Simulation summary

Q: What does r2SCAN meta-GGA give for Sr3Pt7Au2 (R-3m)?
A: The average atomic basin volume of strontium from Bader analysis is 16.9 Å3, the average atomic basin volume of platinum from Bader analysis is 21.0 Å3 and the average atomic basin volume of gold from Bader analysis is 19.8 Å3.

Task: estimate the r2SCAN meta-GGA result for Sr2Pd6SnAs (R-3m).
Answer: average atomic basin volume of strontium from Bader analysis 21.3 Å3, average atomic basin volume of palladium from Bader analysis 23.4 Å3, average atomic basin volume of tin from Bader analysis 22.2 Å3 and average atomic basin volume of arsenic from Bader analysis 17.9 Å3

Q: What does r2SCAN meta-GGA give for CrNiIr6 (P4/mmm)?
A: The average atomic basin volume of chromium from Bader analysis is 8.7 Å3, the average atomic basin volume of nickel from Bader analysis is 9.5 Å3 and the average atomic basin volume of iridium from Bader analysis is 15.2 Å3.

Q: What does r2SCAN meta-GGA give for ZrRhIn5 (P4/mmm)?
A: The average atomic basin volume of zirconium from Bader analysis is 17.5 Å3, the average atomic basin volume of rhodium from Bader analysis is 20.7 Å3 and the average atomic basin volume of indium from Bader analysis is 22.7 Å3.

Q: What does r2SCAN meta-GGA give for Ra2ScAmO6 (Fm-3m)?
A: The average atomic basin volume of radium from Bader analysis is 25.3 Å3, the average atomic basin volume of scandium from Bader analysis is 8.5 Å3, the average atomic basin volume of americium from Bader analysis is 14.0 Å3 and the average atomic basin volume of oxygen from Bader analysis is 13.8 Å3.

Q: What does r2SCAN+rVV10 give for ScPTe (Pmm2)?
A: The average atomic basin volume of scandium from Bader analysis is 11.2 Å3, the average atomic basin volume of phosphorus from Bader analysis is 19.8 Å3 and the average atomic basin volume of tellurium from Bader analysis is 42.4 Å3.

Q: What does r2SCAN meta-GGA give for Na3Y3HfS8 (R-3m)?
A: The average atomic basin volume of sodium from Bader analysis is 9.3 Å3, the average atomic basin volume of yttrium from Bader analysis is 14.3 Å3, the average atomic basin volume of hafnium from Bader analysis is 12.3 Å3 and the average atomic basin volume of sulfur from Bader analysis is 33.4 Å3.

Q: What does r2SCAN meta-GGA give for Pr3NiGa10 (Pmmm)?
A: The average atomic basin volume of praseodymium from Bader analysis is 21.9 Å3, the average atomic basin volume of nickel from Bader analysis is 14.6 Å3 and the average atomic basin volume of gallium from Bader analysis is 19.7 Å3.

Task: estimate the r2SCAN+rVV10 result for Ca3Te2 (R-3m).
Answer: average atomic basin volume of calcium from Bader analysis 26.3 Å3 and average atomic basin volume of tellurium from Bader analysis 50.2 Å3

Q: What does r2SCAN+rVV10 give for IrSbSe4 (C2/m)?
A: The average atomic basin volume of iridium from Bader analysis is 17.4 Å3, the average atomic basin volume of antimony from Bader analysis is 18.6 Å3 and the average atomic basin volume of selenium from Bader analysis is 26.8 Å3.

Q: What does r2SCAN+rVV10 give for C16H11Cl3O5 (P-1)?
A: The average atomic basin volume of carbon from Bader analysis is 8.9 Å3, the average atomic basin volume of hydrogen from Bader analysis is 5.0 Å3, the average atomic basin volume of oxygen from Bader analysis is 15.4 Å3 and the average atomic basin volume of chlorine from Bader analysis is 30.5 Å3.

Q: What does r2SCAN meta-GGA give for Sr2Pd4Ga3Bi (P-4m2)?
A: The average atomic basin volume of strontium from Bader analysis is 18.9 Å3, the average atomic basin volume of palladium from Bader analysis is 23.7 Å3, the average atomic basin volume of gallium from Bader analysis is 17.8 Å3 and the average atomic basin volume of bismuth from Bader analysis is 26.7 Å3.

Q: What does r2SCAN meta-GGA give for HfMo3 (Immm)?
A: The average atomic basin volume of hafnium from Bader analysis is 13.7 Å3 and the average atomic basin volume of molybdenum from Bader analysis is 17.8 Å3.

Task: estimate the r2SCAN+U result for Ra2Cu2VF12 (P-1).
Answer: average atomic basin volume of radium from Bader analysis 27.0 Å3, average atomic basin volume of copper from Bader analysis 8.8 Å3, average atomic basin volume of vanadium from Bader analysis 6.4 Å3 and average atomic basin volume of fluorine from Bader analysis 13.5 Å3

Task: estimate the r2SCAN meta-GGA result for Nb3Ir4Ga (P4/mmm).
Answer: average atomic basin volume of niobium from Bader analysis 12.6 Å3, average atomic basin volume of iridium from Bader analysis 18.7 Å3 and average atomic basin volume of gallium from Bader analysis 9.8 Å3

Q: What does r2SCAN meta-GGA give for La3Ag4P4O2 (I4/mmm)?
A: The average atomic basin volume of lanthanum from Bader analysis is 20.4 Å3, the average atomic basin volume of silver from Bader analysis is 18.4 Å3, the average atomic basin volume of phosphorus from Bader analysis is 21.9 Å3 and the average atomic basin volume of oxygen from Bader analysis is 13.5 Å3.

Q: What does r2SCAN meta-GGA give for Zr2Ni3In5 (Cmc21)?
A: The average atomic basin volume of zirconium from Bader analysis is 16.2 Å3, the average atomic basin volume of nickel from Bader analysis is 16.4 Å3 and the average atomic basin volume of indium from Bader analysis is 20.4 Å3.

Q: What does r2SCAN+rVV10 give for cubic Na3SbSe4 (I-43m)?
A: The average atomic basin volume of sodium from Bader analysis is 10.4 Å3, the average atomic basin volume of antimony from Bader analysis is 20.6 Å3 and the average atomic basin volume of selenium from Bader analysis is 38.3 Å3.

Task: estimate the r2SCAN meta-GGA result for Ba2NiGa7 (P-4m2).
Answer: average atomic basin volume of barium from Bader analysis 25.7 Å3, average atomic basin volume of nickel from Bader analysis 18.2 Å3 and average atomic basin volume of gallium from Bader analysis 20.8 Å3

Q: What does r2SCAN meta-GGA give for LaNi2As2 (P4/nmm)?
A: The average atomic basin volume of lanthanum from Bader analysis is 20.3 Å3, the average atomic basin volume of nickel from Bader analysis is 13.2 Å3 and the average atomic basin volume of arsenic from Bader analysis is 19.2 Å3.

Task: estimate the r2SCAN+rVV10 result for C10H8Er2N4O14S (C2/c).
Answer: average atomic basin volume of erbium from Bader analysis 12.1 Å3, average atomic basin volume of carbon from Bader analysis 7.5 Å3, average atomic basin volume of oxygen from Bader analysis 15.7 Å3, average atomic basin volume of nitrogen from Bader analysis 13.8 Å3, average atomic basin volume of hydrogen from Bader analysis 2.9 Å3 and average atomic basin volume of sulfur from Bader analysis 3.5 Å3

Q: What does r2SCAN meta-GGA give for CaAuSi (C2/m)?
A: The average atomic basin volume of calcium from Bader analysis is 13.3 Å3, the average atomic basin volume of gold from Bader analysis is 27.4 Å3 and the average atomic basin volume of silicon from Bader analysis is 20.2 Å3.

Task: estimate the r2SCAN+rVV10 result for C10H9NO3 (P-1).
Answer: average atomic basin volume of carbon from Bader analysis 9.1 Å3, average atomic basin volume of hydrogen from Bader analysis 5.7 Å3, average atomic basin volume of oxygen from Bader analysis 16.7 Å3 and average atomic basin volume of nitrogen from Bader analysis 13.4 Å3

Task: estimate the r2SCAN+rVV10 result for Ag2PdGeSe4 (I-4).
Answer: average atomic basin volume of silver from Bader analysis 22.6 Å3, average atomic basin volume of palladium from Bader analysis 22.0 Å3, average atomic basin volume of germanium from Bader analysis 16.8 Å3 and average atomic basin volume of selenium from Bader analysis 27.8 Å3